DFT results

(100) orthorhombic GaZn2La3 surface in Cmmm, 10.5 Å film by mBEEF => computed energy band gap 0.00 eV
(110) tetragonal Al2CS surface in I-42d, 10.6 Å film by hybrid DFT (HSE06) => computed energy band gap 2.19 eV
(100) tetragonal Zn3Pd surface in I4/mmm, 3.8 Å film by hybrid DFT (HSE06) => computed energy band gap 0.00 eV
(110) cubic InPdRhY surface in F-43m, 9.4 Å film by hybrid DFT (HSE06) => computed energy band gap 0.00 eV
(11-20) trigonal Ru2CaO6 surface in P-31m, 7.8 Å film by r²SCAN+D3(BJ) => computed energy band gap 0.00 eV
Sc4TiN4 in I4/m, (100) surface, 7.0 Å film by HISS => computed energy band gap 0.00 eV
(110) tetragonal AgAuZr2 surface in P4mm, 4.9 Å film by r²SCAN+SOC => computed energy band gap 0.00 eV
(010) monoclinic AuSr2N surface in P21/m, 7.8 Å film by hybrid DFT (HSE06) (remark: doubtful: the gap is so narrow that the bands may be crossed or inverted) => computed energy band gap 0.04 eV